Calculated properties

When ordered MnHgSe0.5Te1.5 in P3m1, trigonal is calculated with DFT-r2SCAN, the density of states N(E) averaged over approximately EF ± 0.2 eV is 0.040 states/eV per atom, the spin polarization P close to the Fermi level is 60.00 % and the maximum spin magnetic moment on a single atom is 4.449 μ_B.
We ran DFT-PBEsol on AgAl6Sn in P4/mmm (on the lattice of AgGa6Sn) (remark: doubtful) and found that its density of states N(E) averaged over approximately EF ± 0.2 eV is 0.417 states/eV per atom.
When Sr2Co2CuO5 in Amm2, orthorhombic is calculated with DFT-r2SCAN, the density of states N(E) averaged over approximately EF ± 0.2 eV is 0.240 states/eV per atom, the spin polarization P close to the Fermi level is -48.53 % and the maximum spin magnetic moment on a single atom is 2.366 μ_B.
We ran DFT-PBEsol on ordered Fe3Ga0.5Al0.5 in P4/mmm, tetragonal and found that its density of states N(E) averaged over approximately EF ± 0.2 eV is 0.582 states/eV per atom, its spin polarization P close to the Fermi level is -6.54 %, its Hill-averaged shear modulus GH is 62.68 GPa, its Hill Young's modulus EH is 168.9 GPa, its elastic stiffness coefficient c11 is 205.7 GPa and its elastic stiffness coefficient c12 is 173.3 GPa.
We ran DFT-HSE06 on TiBi2ScO6 in R3 (on the lattice of TiBi2FeO6) (remark: doubtful: a missing or small moment may come from starting with too little spin, or none) and found that its density of states N(E) averaged over approximately EF ± 0.2 eV is 0.192 states/eV per atom.
When Cu2Ni3Sn2 in C2/m, monoclinic (+1.5% biaxial strain parallel to (001)) is calculated with DFT-PBEsol, the density of states N(E) averaged over approximately EF ± 0.2 eV is 0.617 states/eV per atom, the energy relative to the unstrained structure is 3.157 meV atom⁻¹ and the mean in-plane normal stress in the tension-positive convention is 2.297 GPa.
We ran DFT (LDA) on Ti (titanium) in P6/mmm, hexagonal (shear strain of +2.4% between the [11-20] and [1-100] directions) and found that its density of states N(E) averaged over approximately EF ± 0.2 eV is 1.012 states/eV per atom, its Fermi velocity averaged over the Fermi surface is 2.359 10⁵ m/s, its energy relative to the unstrained structure is 1.619 meV atom⁻¹ and its shear component of the stress tensor is 1.383 GPa.
We ran DFT-PBEsol on CsCl-type ruthenium aluminide (-1.6% biaxial strain parallel to (110)) and found that its density of states N(E) averaged over approximately EF ± 0.2 eV is 0.746 states/eV per atom, its Fermi velocity averaged over the Fermi surface is 5.812 10⁵ m/s, its energy relative to the unstrained structure is 9.539 meV atom⁻¹ and its mean in-plane normal stress in the tension-positive convention is -7.470 GPa.